Simulation summary

amorphous InGaZnO4 of low density (4.75 g/cm³), In atom (bonded to 5 O at 2.03 to 2.26 Å), defect-free, quenched sample 8
functional: HSE06 on r2SCAN geometries
remark: such values missed their lab check, which had only other elements; a learned potential made the glass
nuclear quadrupole interaction constant C_Q(¹¹⁵In): 240 MHz